* Ba3TaTi2O9 [P4/mmm]: GGA-PBEsol density of states N(E) averaged over approximately EF ± 0.4 eV 0.196 states/eV per atom, largest single-site spin moment (m_max) 0.001 Bohr magnetons
* NbTaHf6C8 [#12], biaxially strained by -3% in the (001) plane: rev-vdW-DF2 density of states N(E) averaged over approximately EF ± 0.4 eV 0.220 states/eV per atom
* TiMo2NbS8 [P3m1], -2% uniaxial strain along [1-100]: PBE+D3(BJ) density of states N(E) averaged over approximately EF ± 0.4 eV 0.292 states/eV per atom, energy relative to the unstrained structure 4.245 meV per atom, uniaxial normal stress (compression negative) -3.638 GPa
* NbHf3O8 [#115]: LDA (remark: doubtful) density of states N(E) averaged over approximately EF ± 0.4 eV 0.260 states/eV per atom